Computed values

Calculations on Zr2S2TeSe (space group P3m1) with optB88-vdW yield a formation energy from the elements of -1.52 eV atom⁻¹.